r²SCAN run on Sr2AgZn3Sn4 [P-4m2, no. 115] finished: density of states at the Fermi level = 0.30 per eV per atom
r²SCAN run on NiRhZn4 [C2/m, no. 12] finished: density of states at the Fermi level = 0.32 per eV per atom
r²SCAN run on Ce2SnH2 [I4/mmm, no. 139] finished: density of states at the Fermi level = 0.23 per eV per atom
r²SCAN run on Y6MgZn2 [Immm, no. 71] finished: density of states at the Fermi level = 0.87 per eV per atom